Computed values

compound; case; functional; remark; energy of the corresponding bulk at the same strain with respect to unstrained monoclinic (P21/c) bulk [meV per cation]
free-standing (001) slab of polar orthorhombic (Pca21) HfO2 with 6 cation layers; polar direction c, strained +1.5% along both in-plane directions, no surface passivation, sides designated by the polarization of the bulk-truncated slab; one-shot HSE06 on r²SCAN+rVV10 orbitals and geometries; not checked against measurements; 91.8
free-standing (011) slab of polar orthorhombic (Pca21) Hf0.5Zr0.5O2 with 8 cation layers; polar axis c, Hf and Zr in alternate planes, at +1.5% biaxial strain, bare, faces named by its polarization as cut; r²SCAN on r²SCAN+rVV10 geometries; not checked against measurements; 65.7
free-standing (011) slab of polar orthorhombic (Pca21) ZrO2 with 8 cation layers; polar axis along c, under +3% biaxial strain, 1 OH⁻ adsorbed on the positive surface and 1 H⁺ on the negative surface per 40 Å² cell; LDA on r²SCAN+rVV10 geometries; not checked against measurements; 145.2